Calculated properties

rhombohedral LaAlO3, Mn hopping between interstitial positions, path: the lowest for long-range travel, charge +2
functional: DFT (PBEsol)
remark: rough, as the host's stress is far from linear; a rival form or path lies close; not checked against measurements
migration volume (positive if pressure raises the barrier): 2.4 Å³

zinc-blende GaP [F-43m, No. 216], vacancy-assisted diffusion of substitutional Hf on Ga sites, path: the lowest for long-range travel, charge -2
functional: HSE06 hybrid DFT
remark: a rival form or path lies close; not checked against measurements
migration volume (positive if pressure raises the barrier): 6.0 Å³
slope of the migration barrier with tensile biaxial strain in the (001) plane (minimum over orientations): -100 meV/%
slope of the migration barrier with tensile biaxial strain in the (001) plane (maximum over orientations): 29 meV/%
slope of the migration barrier with tensile strain under uniaxial stress along [110] (minimum over orientations): -58 meV/%
slope of the migration barrier with tensile strain under uniaxial stress along [110] (maximum over orientations): 45 meV/%